Simulation summary

body-centered tetragonal In (001), thickness t = 13.9 Å
functional: r²SCAN
remark: doubtful: it includes the strain energy of another functional's geometry
γ_surf: 0.42 J m⁻²
observed: In (I4/mmm): mean surface energy 0.63 J/m² (generally measured just below the melting point)

V4Zn5 in I4/mmm
functional: LDA
remark: doubtful: the average over energy may be far from the value at the Fermi level itself, and can even change the other way
DOS within ~0.4 eV of E_F: 0.642 states/eV per atom

CuPt-ordered AsGa₂Sb, neutral As-on-Sb antisite defect, simulation box of 28 atoms
functional: r²SCAN
remark: doubtful
DOS within ~0.4 eV of E_F: 0.016 states/eV per atom

r-BN in R3m, sheet, 4 layers
functional: r2SCAN+rVV10
mean distance to the closest neighbouring atom: 1.443 Å
average spacing between neighboring layers: 3.274 Å

Cd (001) in I4/mmm, thickness t = 13.0 Å
functional: LDA
remark: doubtful: it includes the strain energy of another functional's geometry
γ_surf: 1.06 J m⁻²
observed: Cd (phase not stated): mean surface energy 0.67 J/m² (573 K)

CHf₂N₄NbTa₂ in Cm
functional: PBE
remark: doubtful: the cell and its end members may not have kept one structure
ΔH_mix relative to Hf₂Nb₃CN₄ (Cm) and Hf₂Ta₃CN₄ (Cm): -9.547 meV/atom

BaFPZn (100) in P4/nmm, thickness t = 4.2 Å
functional: RPBE
VBM depth below vacuum: 3.96 eV

ZrSnS3Se in P3m1
functional: r2SCAN+D3(BJ)
cell length a: 3.705 Å
cell length c: 11.93 Å

CdPb₃SeTe₃ in Amm2
functional: PBEsol
direction-averaged hole mass m_h (harmonic mean): 0.092 m₀

Hf3Si3N8 in Imm2
functional: LDA
m_e*: 0.74 m₀

MoSi₆W₂ in C222, neutral interstitial H atom, simulation box of 36 atoms
functional: PBE
maximum host-atom displacement Δr_max: 0.155 Å

Al₂AsBP₂ (100) in Imm2, thickness t = 3.7 Å
functional: PBE
remark: doubtful: it includes the strain energy of another functional's geometry
γ_surf: 0.68 J m⁻²